DFT results

| Crystal | Space group | System | Theory | Remark | Result |
|---|---|---|---|---|---|
| CaAuBi | P63mc | on the lattice of CaAuSb | SevenNet-l3i5 (machine-learned potential) | without LO-TO splitting | highest zone-center phonon frequency 155 cm-1 |
| Y₃Sb₂Te | P-3m1 | - | DFT-r2SCAN | - | elastic constant C33 97.03 GPa; elastic constant C44 53.05 GPa; Poisson's ratio (Hill average) 0.243; longitudinal speed of sound in a polycrystal 4.406 km/s; transverse speed of sound in a polycrystal 2.567 km/s; elastic Debye temperature 273.4 K |
| AgHfSb | P4/nmm | - | DFT-PBEsol | - | density of states within about 0.2 eV of the Fermi level 0.755 states/eV per atom; shear modulus (Hill average) 16.68 GPa; Young's modulus (Hill average) 46.76 GPa; elastic constant C11 103.6 GPa; elastic constant C12 45.23 GPa; elastic constant C13 70.94 GPa |
| Sr2MgPbTe4 | P2/m | - | DFT-r2SCAN | - | volume 34.3 Å³/atom |
| Na₂ZnSiSe₂S₂ | C2 | - | DFT-HSE06 | doubtful: it relaxed to a cell whose proportions differ from the given one's by over 8% | volume 24.1 Å³/atom |
| NiTi martensite | - | - | MEAM (force field) | doubtful: it relaxed to a cell whose proportions differ from the given one's by over 8% | lowest optical phonon at the zone centre (negative if imaginary) 194.8 cm⁻¹ |
| Y₃GaSe₂ | Immm | biaxial ε_∥ = -1%, (001) plane | DFT-r2SCAN | - | calculated band gap 0.00 eV |
| Mg2Pd3Sb | P-3m1 | -1.2% biaxial strain in the (0001) plane | DFT-PBEsol | - | volume 16.1 Å³/atom |
| RuNi₂Ga₃ | P4/mmm | - | DFT-HSE06 | - | density of states within about 0.2 eV of the Fermi level 0.257 states/eV per atom |
| Cu₂CdPbS₂Te₂ | Fmm2 | under 2 GPa pressure | DFT-HSE06 | - | calculated band gap 0.00 eV |
| Sc₄TiO₈ | C2/m | biaxial ε_∥ = -0.75%, (010) plane | DFT-PBEsol | without LO-TO splitting | highest zone-center phonon frequency 707 cm-1 |
| Ga₅AlAs₂Sb₄ | P3m1 | - | DFT-HSE06 | - | elastic Debye temperature 292.9 K |